According to rev-vdW-DF2//r2SCAN+rVV10, the etch step (*Si)GeI3 + HCl(g) → *SiH + GeI3Cl(g) (HCl breaking the last Ge-Si back bond) on Si(111) with every top Si atom bearing a single H (1.15 nm² cell) (remark: r2SCAN+rVV10 missed its lab check on barriers; a lower path may exist) has an activation barrier (from the adsorbed state) of 2.27 eV, a transition-state energy (relative to the separated reactants) of 2.03 eV, a reverse barrier (from the adsorbed products) of 2.12 eV and an overall barrier (largest rise from any state to a later one, desorption included) of 2.27 eV. At the HSE06 (relaxed in HSE06) level, a single F-for-O substitution in a low-density model of amorphous InGaZnO4 at 4.75 g/cm³ (Fermi level at the conduction band minimum, against ½F2 and ½O2) (remark: a learned potential made the glass; not checked against measurements; some of its traps are shallow in r2SCAN, and may ionise in a larger cell) shows a standard deviation over sites of the formation energy (charge -1) of 0.53 eV. At the rev-vdW-DF2 level, the SiOH/Ru(10-11) adsorption system shows a net Bader charge on the adsorbate of 0.39 e, a work function change on adsorption (one adsorbate per 0.93 nm²) of -0.13 eV and a highest harmonic wavenumber of the adsorbate of 3705 cm-1. At the r2SCAN+rVV10 level, the Wulff shape of anatase (I41/amd) TiO2 (bare, built from the faces (001), (100), (101), (110), (112)) (remark: not checked against measurements) shows an area share of the (101) faces of 93 %, an area share of the (001) faces of 7 %, an area share of the (112) faces of 0.0 %, an area share of the (100) faces of 0.0 % and an area share of the (110) faces of 0.0 %. At the r2SCAN+rVV10 level, Si(nPr)(OMe)3 adsorbed on β-Si3N4(0001) with 6.0 F and 6.0 NH per nm² (coverage 0.67 per nm², intact) shows a shortest hydrogen bond (N-H···O, from the surface's H to the acceptor) of 2.02 Å, a largest change in Si-O bond length on adsorption of 0.013 Å and a largest change in C-O bond length on adsorption of 0.012 Å. At the r2SCAN-D4//ωB97X-D3(BJ) level, the gas-phase dissociation TaCl4(NMe2) → TaCl3(NMe2) + Cl (remark: not checked against measurements) shows a bond dissociation energy at 0 K of 3.90 eV. According to LDA, tetragonal (P42/nmc) HfO2 with Al on 6.25% of the cation sites and compensating vacancies on 1.56% of the O sites (clamped to the polar phase's (111) plane at +1% biaxial strain, in its own lowest orientation, one quasi-random Hf30Al2O63 cell) (remark: the same calculation in r2SCAN+rVV10 missed its lab check; the tetragonal cell is distorted, and is tetragonal only on average) has a mean static permittivity (at fixed strain) of 33.6, a static permittivity normal to the film (at fixed strain, with its fourfold axis at about 55° to the film's normal) of 31.8, a lowest principal static permittivity (at fixed strain) of 21.8, a middle principal static permittivity (at fixed strain) of 35.4 and a highest principal static permittivity (at fixed strain) of 43.5. According to one-shot HSE06 on r2SCAN+rVV10 orbitals and geometries, a freestanding polar orthorhombic (Pmn2_1) HfO2 (101) slab with 6 cation layers (indexed on a 3.4 × 5.1 × 3.8 Å cell, 1×2 cell, with 1 × (O²⁻ added on the positive face and O²⁻ taken off on the negative face) per 52 Å² cell) (remark: not checked against measurements; it may have no barrier to the lower form; only metastable; the k-mesh can miss a band edge) has an electron affinity (from the bulk band edge, polarization's positive face) of 3.78 eV and an electron affinity (from the bulk band edge, polarization's negative face) of 3.21 eV. At the rev-vdW-DF2 level, Al(CH3CH(CH2)CH3)2 adsorbed on Al-terminated Al3Ta(110) (remark: some starts fell apart, so it may be short-lived) shows a shortest bond from adsorbate Al to surface Ta of 2.81 Å, a shortest bond from adsorbate Al to surface Al of 2.83 Å, a longest Al-C bond length within the adsorbate of 2.05 Å and a longest C-C bond length within the adsorbate of 1.54 Å. According to PBEsol on HSE06 geometries, the mean line of the regular N atoms inside the amorphous Si3N4 in a stack of model 2 of the SiO2/Si3N4 interface (remark: one small model of the interface) has a standard deviation over atoms of the initial-state N 1s shift of 0.35 eV. According to LDA, ZrO2, tetragonal, S.G. P42/nmc, 6.25% of cation sites occupied by Si (clamped to the polar phase's (111) plane at 0% biaxial strain, in its own lowest orientation, one quasi-random Zr30Si2O64 cell) (remark: not checked against measurements) has a shortest edge of the pseudocubic cell of 5.013 Å, a middle edge of the pseudocubic cell of 5.035 Å and a longest edge of the pseudocubic cell of 5.122 Å. At the binary-encounter-Bethe (BEB) theory on Hartree-Fock orbitals with an ωB97M-V threshold level, gaseous AlH(OH) (name: hydrido(hydroxo)aluminium) (remark: not checked against measurements) shows an electron-impact ionization rate coefficient (Maxwellian electrons, kT = 2 eV) of 4.4e-16 m³/s, an electron-impact ionization rate coefficient (Maxwellian electrons, kT = 3 eV) of 2.4e-15 m³/s, an electron-impact ionization rate coefficient (Maxwellian electrons, kT = 5 eV) of 1.1e-14 m³/s and an electron-impact ionization rate coefficient (Maxwellian electrons, kT = 10 eV) of 4.6e-14 m³/s. At the RPBE//r2SCAN+rVV10 level, the reaction WF5* → WF4* + F* (further dissociation; following WF6 → WF5* + F*; the grafted W is bonded to four Mo of the surface) on Mo(110) clean surface (1.12 nm² cell) (remark: not checked against measurements) shows an activation barrier of 0.22 eV and a reverse barrier of 0.83 eV. According to transition-state theory on optB88-vdW//r2SCAN+rVV10, tricarbonyl(trimethylenemethane)ruthenium adsorbed on amorphous SiO2 surface with a Si-CH3 density of 4.1 nm⁻² (1.45 nm² cell, gas at 10 Pa) (remark: not checked against measurements; one patch of a glass that a learned potential made; the slab may have a lower form) has a log10 of the equilibrium fractional coverage by the intact molecule, ignoring reactions (250 °C) of -6.8. At the r2SCAN on r2SCAN+rVV10 geometries level, a wurtzite ZnO (0001) slab model (space group P63mc, 3 cation layers, no substrate) (2×2 cell, with 2 × (OH⁻ added on the positive face and H⁺ added on the negative face) per 36 Å² cell) (remark: not checked against measurements; rough, as the bare film leaves this phase) shows an energy change from the bare film (per pair of charges put on the faces, taking up H2O, negative if favorable) of -1.220 eV. At the scalar-relativistic LDA level, the P + Ar system (two neutral atoms in free space) (lowest electronic state found, relative to the separate atoms) (remark: not checked against measurements) shows an interaction energy (0.45 Å apart) of 896.3 eV, an interaction energy (0.5 Å apart) of 668.0 eV, an interaction energy (0.6 Å apart) of 400.0 eV, an interaction energy (0.7 Å apart) of 259.9 eV, an interaction energy (0.8 Å apart) of 177.8 eV and an interaction energy (0.9 Å apart) of 121.6 eV.